DFT results

Q: What does r2SCAN give for LaAu₂GaSi (P4/nmm)?
A: The mean Bader charge (La) is 1.64 e, the mean Bader charge (Au) is -1.15 e, the mean Bader charge (Ga) is 0.33 e and the mean Bader charge (Si) is 0.33 e.

Task: estimate the r2SCAN result for CaPdNpSe₃ (P2₁/m).
Answer: mean Bader charge (Ca) 1.52 e, mean Bader charge (Pd) -0.14 e, mean Bader charge (Np) 1.81 e and mean Bader charge (Se) -1.06 e